Simulation summary

crystal & space group & theory & density of states N(E) averaged over approximately E$_{F}$ ± 0.4 eV [states/eV per atom] \\
\hline
YNi2Zn3 & P6/mmm & r2SCAN & 0.567 \\